Simulation summary

PBEsol predicts that a two-dimensional structure of AlGaIn2Se6 (+6% biaxial strain in its plane) has an ionization energy of 5.84 eV.
PBE0 gives a two-dimensional structure of GaS (+1.2% biaxial strain in its plane) an ionization energy of 7.13 eV.
PBEsol predicts that a two-dimensional structure of GaGe2SbS5 (on the lattice of ScGe2SbS5) (remark: doubtful) has an ionization energy of 5.78 eV.
r²SCAN+rVV10 predicts that a two-dimensional structure of ordered PtS0.5Se1.5 (remark: doubtful) has an ionization energy of 5.98 eV.
vdW-DF2 predicts that a sheet of GaSe has an ionization energy of 5.97 eV.
r²SCAN gives a two-dimensional structure of HgPbSe2 (+0.75% biaxial strain in its plane) (remark: doubtful) an ionization energy of 6.22 eV.
SCAN predicts that a two-dimensional structure of ordered W0.5Mo0.5Se2 (+2% biaxial strain in its plane) has an ionization energy of 5.53 eV.
rev-vdW-DF2 gives a two-dimensional structure of GaSbSe3 (remark: doubtful) an ionization energy of 5.24 eV.
HSE06@PBE gives a two-dimensional structure of SbInSe2Te (+2% biaxial strain in its plane) an ionization energy of 5.69 eV.
revPBE predicts that a two-dimensional structure of GaInSSe (remark: doubtful) has an ionization energy of 5.67 eV.
r²SCAN gives a sheet of BiSbTe3 an ionization energy of 5.42 eV.
HSE06@PBE gives a two-dimensional structure of GaTe (+1.2% biaxial strain in its plane) an ionization energy of 5.62 eV.
r²SCAN predicts that a two-dimensional structure of NbS2Cl2 (on the lattice of NbS2Br2) has an ionization energy of 5.96 eV.
PBE gives a two-dimensional structure of InTe an ionization energy of 5.06 eV.
r²SCAN gives a sheet of ZrS2 an ionization energy of 6.80 eV.
HSE03 predicts that a sheet of GeSSe (on the lattice of PtSSe) (remark: doubtful) has an ionization energy of 6.77 eV.
PBE0@PBE predicts that a two-dimensional structure of In6Se5S (remark: doubtful) has an ionization energy of 6.78 eV.
r²SCAN predicts that a two-dimensional structure of SnCl2 has an ionization energy of 6.89 eV.
PBE+D3(BJ) gives a two-dimensional structure of AlInCdSe4 an ionization energy of 4.97 eV.
HSE06@PBE gives a two-dimensional structure of Sb2Te3 (-0.5% biaxial strain in its plane) an ionization energy of 4.82 eV.
AM05 gives a two-dimensional structure of MoS2 an ionization energy of 5.88 eV.
WC gives a two-dimensional structure of BiSbI6 (+1.6% biaxial strain in its plane) an ionization energy of 6.24 eV.
r²SCAN gives a sheet of Ge2SbScSe5 (-1% biaxial strain in its plane) (remark: doubtful) an ionization energy of 4.69 eV.
PBEsol predicts that a sheet of MgHgBr4 has an ionization energy of 6.88 eV.
LDA predicts that a two-dimensional structure of ordered MoS0.5Se1.5 (+1.6% uniaxial strain along a shortest lattice vector) (remark: doubtful) has an ionization energy of 5.40 eV.
PBE gives a two-dimensional structure of SnSSe (remark: doubtful) an ionization energy of 6.30 eV.
r²SCAN predicts that a sheet of PtSe2 has an ionization energy of 5.95 eV.
PBE gives a two-dimensional structure of Zn2NCl (remark: doubtful) an ionization energy of 4.04 eV.
PBE gives a two-dimensional structure of HfS2 (+1% uniaxial strain along a shortest lattice vector) an ionization energy of 6.42 eV.
PBEsol gives a two-dimensional structure of ordered WS0.5Se1.5 (+1.6% uniaxial strain in its plane, at right angles to a shortest lattice vector, other dimensions held) (remark: doubtful) an ionization energy of 5.46 eV.
HSE06@PBE gives a two-dimensional structure of BiSbSe3 (remark: doubtful) an ionization energy of 6.05 eV.
PBE gives a two-dimensional structure of ordered Hf0.5Zr0.5Se2 (-3% uniaxial strain along a shortest lattice vector) an ionization energy of 5.33 eV.